Computed values

formula & space group & system & theory & result \\
\hline
monoclinic PtPdNi2Si4 & Pm, #6 & Au_Pt, 1-in-4 replacement & SevenNet-l3i5 (machine-learned potential) & substitutional energy 2.0 eV \\
rhombohedral ReSSe & R3m, #160 & atomically thin sheet, 1-layer & PBE+D3(BJ) & vacuum work function 4.2 eV \\